CHGNet 0.3.0 (machine-learned potential) run on Fe2PtNi intermetallic in Pmm2, No. 25, biaxial ε_∥ = -1.5%, (010) plane finished: E_strained − E_unstrained = 2.038 meV per atom, mean in-plane stress σ_∥ (positive = tensile) = -1.909 GPa